CHGNet 0.3.0 (machine-learned potential) run on VSi(010) surface (#38), 7.5 Å film (remark: doubtful) finished: surface energy = 1.69 J/m2
PBEsol run on ordered NaTa₀.₅Nb₀.₅O₃(11-20) surface (#148), 8.2 Å film finished: surface energy = 1.19 J/m2
PBEsol+D3(BJ) run on GaAlO₃(11-20) surface (#161), 7.3 Å film (remark: doubtful: it includes the strain energy of another functional's geometry) finished: surface energy = 2.36 J/m2
PBEsol run on NiCoFe₂B₂(110) surface (#42), 7.2 Å film (remark: doubtful: it includes the strain energy of another functional's geometry) finished: surface energy = 3.05 J/m2
WC run on CsCl-type AuLu(110) surface, 5.0 Å film (remark: doubtful: it includes the strain energy of another functional's geometry) finished: surface energy = 1.18 J/m2
PET-OMat-S (machine-learned potential) run on ordered Hf₀.₅Zr₀.₅N(010) surface (#12), 7.9 Å film finished: surface energy = 1.95 J/m2
PBE run on FeAl(110) surface (#221), 10.1 Å film (remark: doubtful: it includes the strain energy of another functional's geometry) finished: surface energy = 1.92 J/m2
PBEsol run on hexagonal La2O3 (P-3m1), (0001) surface, 18.1 Å film finished: surface energy = 0.77 J/m2
PBEsol run on corundum-type In₂O₃(0001) surface, 9.7 Å film finished: surface energy = 1.20 J/m2
PBE run on BiAu₂In(11-20) surface (#187), 8.8 Å film (remark: doubtful: it includes the strain energy of another functional's geometry) finished: surface energy = 0.52 J/m2
PBE+SOC run on SnC (Fm-3m), (001) surface, 9.5 Å film (remark: doubtful: it includes the strain energy of another functional's geometry) finished: surface energy = 0.60 J/m2
r2SCAN run on Nb₃TiC₂N₂(11-20) surface (#187), 4.6 Å film finished: surface energy = 3.01 J/m2
PBEsol run on rock-salt AgCl (Fm-3m), (001) surface, 16.9 Å film finished: surface energy = 0.26 J/m2
SevenNet-l3i5 (machine-learned potential) run on Nb₂MgO₆(100) surface (#113), 9.5 Å film finished: surface energy = 0.79 J/m2
SevenNet-l3i5 (machine-learned potential) run on Sc₂Ba₃O₆(101) surface (#139), 4.0 Å film finished: surface energy = 0.58 J/m2
PBE run on tetragonal perovskite HfSrO₃(100) surface, 8.7 Å film finished: surface energy = 1.19 J/m2
MACE-MPA-0 (machine-learned potential) run on brookite TiO₂(010) surface (#61), 13.8 Å film finished: surface energy = 0.76 J/m2 [observed: TiO2 (brookite, Pbca): mean surface energy = 1 J/m² (calorimetry)]
PBE run on CoFe₂Mn(110) surface (#99), 8.0 Å film finished: surface energy = 2.55 J/m2
LDA run on ordered In₀.₂₅Ga₀.₂₅Al₀.₅N(010) surface (#8), 8.1 Å film (remark: doubtful: it includes the strain energy of another functional's geometry) finished: surface energy = 1.96 J/m2
r2SCAN run on AlSb(100) surface (#119), 8.2 Å film (remark: doubtful: it includes the strain energy of another functional's geometry) finished: surface energy = 0.59 J/m2
LDA run on CoNi2Si6 (Immm), (100) surface, 7.6 Å film (remark: doubtful: it includes the strain energy of another functional's geometry) finished: surface energy = 1.79 J/m2
PBE run on ordered Hf₀.₅Zr₀.₅C(11-20) surface (#166), 4.9 Å film (remark: doubtful: it includes the strain energy of another functional's geometry) finished: surface energy = 3.54 J/m2
PET-OMAD-S (machine-learned potential) run on Ge₃SSeTe(010) surface (#8), 4.0 Å film finished: surface energy = 0.26 J/m2
MACE-MPA-0 (machine-learned potential) run on IrLaSi₃(100) surface (#107), 8.5 Å film finished: surface energy = 1.21 J/m2